Calculated properties

With r²SCAN, we obtain for intermetallic CaAuIn3 (space group P2_1/m) an unsigned quadrupole coupling constant (QCC) of Au of 170 MHz and a highest pure quadrupole resonance frequency of gold of 92.8 MHz.

Calculations on Hg3HfO2F6 (space group R-3m) with r2SCAN+rVV10 yield an unsigned quadrupole coupling constant (QCC) of Hf of 266 MHz and a highest pure quadrupole resonance frequency of hafnium of 57.0 MHz.

With r²SCAN, we obtain for BaAuGaGe2 (space group I-4m2) an unsigned quadrupole coupling constant (QCC) of Au of 93.0 MHz and a highest pure quadrupole resonance frequency of gold of 46.5 MHz.

With r²SCAN, we obtain for intermetallic BaAu2Al3 (space group Cmcm) an unsigned quadrupole coupling constant (QCC) of Au of 81.9 MHz and a highest pure quadrupole resonance frequency of gold of 42.0 MHz.

Calculations on intermetallic La2Ir2Al (space group Immm) with r²SCAN yield an unsigned quadrupole coupling constant (QCC) of Ir of 639 MHz and a highest pure quadrupole resonance frequency of iridium of 356 MHz.

Calculations on Na2IrCuH6 (sodium iridium copper hydride) (space group P-3m1) with r²SCAN yield an unsigned quadrupole coupling constant (QCC) of Ir of 53.9 MHz and a highest pure quadrupole resonance frequency of iridium of 26.9 MHz.

Calculations on La2Pd3AuSi4 (lanthanum palladium gold silicide) (space group P-4m2) with r²SCAN yield an unsigned quadrupole coupling constant (QCC) of Au of 110 MHz and a highest pure quadrupole resonance frequency of gold of 54.9 MHz.

Calculations on intermetallic Ca2AuSn (space group P4/mmm) with r²SCAN yield an unsigned quadrupole coupling constant (QCC) of Au of 33.3 MHz and a highest pure quadrupole resonance frequency of gold of 16.6 MHz.

With r²SCAN, we obtain for wurtzite-stannite Cu2HgSiSe4 an unsigned quadrupole coupling constant (QCC) of Hg of 49.0 MHz, a highest pure quadrupole resonance frequency of mercury of 28.2 MHz and a η of the EFG at Si of 0.24.

With r2SCAN+rVV10, we obtain for Sr2IrN (strontium iridium nitride) (space group P4/mmm) an unsigned quadrupole coupling constant (QCC) of Ir of 1121 MHz and a highest pure quadrupole resonance frequency of iridium of 560 MHz.

Calculations on ThOs2Si2 (thorium osmium silicide) (space group I4/mmm) with r²SCAN yield an unsigned quadrupole coupling constant (QCC) of Os of 213 MHz and a highest pure quadrupole resonance frequency of osmium of 106 MHz.

With r2SCAN+rVV10, we obtain for SrHgGeS4 (space group Ama2) an unsigned quadrupole coupling constant (QCC) of Hg of 260 MHz and a highest pure quadrupole resonance frequency of mercury of 132 MHz.